Simulation summary

[r²SCAN] GaMgBaLiSiN4 (space group I-4): volume = 13 Å³ per atom
[r²SCAN] CdMgBi2CaI2Br10 (space group C2): volume = 35 Å³ per atom